HfTiV4 [F-43m] by r2SCAN → (V_xx − V_yy)/V_zz at the V site 0.61, unsigned quadrupole coupling constant (QCC) of V 1.57 MHz, max. NQR freq. (V) 0.323 MHz